{"compound": "gaseous Si(OH)3(OMe)", "system": "name: trihydroxy(methoxy)silane", "method": "binary-encounter-Bethe (BEB) theory on G0W0 levels//ωB97X-D3(BJ)", "remark": "not checked against measurements", "total electron-impact ionization cross section at 100 eV [Å²]": 13.0, "total electron-impact ionization cross section at 200 eV [Å²]": 11.0, "total electron-impact ionization cross section at 500 eV [Å²]": 6.74, "total electron-impact ionization cross section at 1000 eV [Å²]": 4.16}
{"compound": "gaseous BMe2(OiPr)", "system": "name: isopropoxydimethylborane", "method": "binary-encounter-Bethe (BEB) theory on G0W0 levels//ωB97X-D3(BJ)", "remark": "not checked against measurements", "total electron-impact ionization cross section at 100 eV [Å²]": 18.1, "total electron-impact ionization cross section at 200 eV [Å²]": 14.4, "total electron-impact ionization cross section at 500 eV [Å²]": 8.48, "total electron-impact ionization cross section at 1000 eV [Å²]": 5.14}
{"compound": "gaseous HfCl2(OH)2", "system": "name: dichlorodihydroxohafnium", "method": "binary-encounter-Bethe (BEB) theory on G0W0 levels//ωB97X-D3(BJ)", "remark": "not checked against measurements", "total electron-impact ionization cross section at 100 eV [Å²]": 14.6, "total electron-impact ionization cross section at 200 eV [Å²]": 11.7, "total electron-impact ionization cross section at 500 eV [Å²]": 6.95, "total electron-impact ionization cross section at 1000 eV [Å²]": 4.23}
{"compound": "gaseous GeCl(OEt)", "system": "name: chloro(ethoxo)germanium", "method": "binary-encounter-Bethe (BEB) theory on G0W0 levels//ωB97X-D3(BJ)", "remark": "not checked against measurements", "total electron-impact ionization cross section at 100 eV [Å²]": 14.0, "total electron-impact ionization cross section at 200 eV [Å²]": 10.9, "total electron-impact ionization cross section at 500 eV [Å²]": 6.35, "total electron-impact ionization cross section at 1000 eV [Å²]": 3.83}